Calculated properties

Calculations on C10H12P2O8S2 in P-1 with r²SCAN+D3(BJ) yield a cell volume per atom of 11.2 Å^3/atom.
Calculations on BaAg2SiTe3Se in Cmm2 with HSE06 yield a conduction-band effective mass of 0.23 m0.
Calculations on TaVZr2Se8 in P-1 with rVV10 yield a ΔEf of -0.97 eV/atom.
Calculations on PbHg4S5 in I4/mmm (lattice parameters set to PbCd4S5 values) with r²SCAN yield a density of electronic states g(E) within roughly 0.2 eV on either side of the Fermi level of 0.241 states/eV per atom.